1. OH-terminated α-cristobalite SiO2(101) with 4.9 single Si-OH groups per nm², band of the C-O stretch of CO bonded to Mo (the higher in wavenumber of 2 such; one mode per cell) at the reacting site after the step Mo(CO)6 → Mo(CO)5* + CO, 1.6 nm² supercell: rev-vdW-DF2 (remark: such values missed their lab check in r2SCAN+rVV10; the product may have lower forms) harmonic frequency ω 2075 cm-1
2. bare Si(100), with buckled dimers (p(2×2)), band of the skeletal bend at N bonded to two C and Si (mixed with the motion of the slab's own bonds; skeletal bend at Si bonded to N and three Si; the lower in wavenumber of 2 such; one mode per cell) at the reacting site after the step Hf(NEtMe)4 → Hf(NEtMe)3* + NEtMe*, 1.2 nm² cell: DFT-PBEsol (remark: the product may have lower forms; less sure, as it couples to atoms that were held) harmonic frequency ω 351 cm-1
3. m-HfO2, nitrogen–titanium complex (N_{i}–Ti_{Hf}), charge +3, C1 symmetry, local vibrational mode: the 2nd highest of 2: RPBE at r²SCAN's lattice (remark: its lab check passed, but had no case like this; the structure may be metastable in r2SCAN; may lie within the host's longitudinal optical band) harmonic wavenumber for a supercell of 96 lattice sites 834 cm-1
4. β-Si3N4(0001) with 6.0 NH2 and 6.0 NH per nm², band of the scissor of NH2 bonded to Si (2 modes per cell) at the reacting site after the step N-H* + HfCp(NMe2)3 → N-Hf(C5H5)(NMe2)2* + HNMe2, 1.5 nm² cell: DFT-PBEsol (remark: such values missed their lab check in r2SCAN+rVV10; the product may have lower forms) intensity-weighted band center in the harmonic approximation 1454 cm-1